{"compound": "Rh4Pt6Ni2CuAu3", "space_group": "P1", "method": "r2SCAN meta-GGA", "calculated band gap [eV]": 0.00}
{"compound": "CaAg2GeS3Se", "space_group": "P21", "method": "HSE06 hybrid DFT", "volume [Å³ per atom]": 24.3}
{"compound": "CS2", "space_group": "Cmce", "method": "r²SCAN-L", "onset of strong absorption (10 per μm) [eV]": 3.432, "reflectance at 589 nm [%]": 14.87, "refractive index at 589 nm": 2.255, "extinction coefficient at 589 nm": 0.000, "refractive index at 193 nm": 1.399, "extinction coefficient at 193 nm": 0.061}
{"compound": "Fe3Pb", "space_group": "P4mm", "method": "mBEEF", "remark": "not the ground state", "magnetic moment [μB per atom]": 0.00}